Computed values

crystal	symmetry	system	functional	result
Fe7NiB4	Amm2, no. 38	external pressure of 5 GPa	PBE	longest distance from Fe to its first shell of neighbours 2.682 Å; change in volume -2.075 %
Cu2FeSnS4	Fmm2	+1.5% uniaxial strain along [100]	PBEsol	longest distance from Fe to its first shell of neighbours 2.249 Å; mean transverse strain -0.511 %
FeCoB	Ima2, no. 46	biaxially strained by -2% in the (001) plane	PBE	longest distance from Fe to its first shell of neighbours 2.711 Å; strain normal to the (001) plane 1.684 %
Fe3Co	Cmmm, no. 65	-	PBEsol	longest distance from Fe to its first shell of neighbours 2.433 Å